First-principles data

compound	space group	case	functional	result
ZnHg₃S₂Se₂	Cmm2	uniaxially strained by -3% along [100], zero transverse strain	HSE06 hybrid DFT	calculated minimum direct energy gap 0.662 eV
C₈H₈BrNSe₂	P2₁	-	r2SCAN+D3(BJ)	shortest C–neighbor distance in the first coordination shell 1.080 Å; maximum distance from C to its first-shell neighbors 1.449 Å